Simulation summary

| Crystal | System | Method | Remark | Result |
|---|---|---|---|---|
| Hf(NEt2)4 adsorbed on α-cristobalite SiO2(101) with 4.9 single silanols per nm² | coverage 0.61 per nm², reacted: HfC16H41N4 (with H from the surface, on O) | HSE06-D3//r2SCAN+rVV10 | the same calculation in r2SCAN+rVV10 missed its lab check; other products may be lower | reactive adsorption energy from the gas (negative if exothermic) -1.96 eV |
| dissociation of adsorbed SiI into adsorbed I and Si on the Ni/Si-terminated NiSi(111) surface | - | harmonic transition-state theory on optB88-vdW//rev-vdW-DF2 | the same calculation in rev-vdW-DF2 missed its lab check on barriers | log10 of the forward rate constant in s⁻¹ (200 °C) 8.8; log10 of the forward rate constant in s⁻¹ (300 °C) 9.5; log10 of the forward rate constant in s⁻¹ (400 °C) 9.9; log10 of the backward rate constant in s⁻¹ (300 °C, per site at unit coverages) 6.3 |
| a-InGaZnO4 | O atom (bonded to 2 In, 1 Ga and 1 Zn; 2.75 Å from the defect) at an O vacancy holding one H (charge +1; as H on metal; the missing O was bonded to 2 In and 1 Ga; nearest metals Ga at 1.9 Å, In at 2.1 Å, In at 2.7 Å, In at 3.5 Å and In at 3.6 Å) | LAK on r2SCAN geometries | such values missed their lab check; a learned potential made the glass | quadrupole coupling C_Q of ¹⁷O 2.29 MHz |
| perovskite NaTaO3 | (001) film at +1% biaxial strain, space group P21/m, pseudocubic axes a ≤ b, single domain at 0 K and fixed strain | DFT (LDA) | the same calculation in r2SCAN+rVV10 missed its lab check; the soft mode is very sensitive to the pseudopotentials | permittivity between fields of ±1 MV/cm (normal to the film) 84.3; polarization induced by 1 MV/cm (normal to the film) 7.38 μC/cm²; energy density stored at 1 MV/cm (normal to the film) 3.60 J/cm³ |
| clean Ru(0001) | reaction MoCl5 → MoCl4* + Cl* at a full inhibitor layer of 3-hexyne (bound by hexyne → C6H9* + ½ H2; 3.2 per nm²), 1.57 nm² cell | optB88-vdW//r2SCAN+rVV10 | not checked against measurements; an unconfirmed saddle; the adsorbed precursor is ionized, so this holds only at about one per cell | activation barrier (from the adsorbed state) 0.73 eV |
| the Σ3 (111)[1-10] symmetric tilt grain boundary in bcc Mo | pulled along its normal at 0 K with the lateral lattice held, 30-site bicrystal 4.5 Å across at its narrowest with boundaries 14 Å apart, 450 eV cutoff, strain counted from the clean bicrystal's length, tension positive | RPBE | - | normal stress (at 18% strain) 31.9 GPa; normal stress (at 21% strain) 33.9 GPa |
| amorphous In-Ga-Zn oxide (In:Ga:Zn = 2:1:1) | In atom (bonded to 5 O and 1 H; to 5 O without the defect; 2.24 Å from the defect) at an O vacancy holding one H (charge -1; as H on metal; the missing O was bonded to 3 In and 1 Zn; nearest metals Zn at 1.9 Å, In at 2.2 Å, In at 2.2 Å, In at 2.8 Å and Zn at 3.5 Å) | DFT-r2SCAN | such values missed their lab check, which had only other elements; a learned potential made the glass; it may ionize in a larger cell; metals trap two of the electrons, and in HSE06 such forms are almost never as stable as charge +1 | quadrupole coupling C_Q of ¹¹⁵In 225 MHz; field-gradient asymmetry η 0.73 |
| beta-Si3N4 | O–O complex (O_i–O_i), charge -1, spin 1/2, about C1 symmetry, nucleus: Si with 4 N at 1.72 to 1.74 Å, 2.61 Å from the atom with the most spin | DD-PBE0 on HSE06 geometries | - | net spin on the atom (in its Voronoi cell) 0.022 electrons |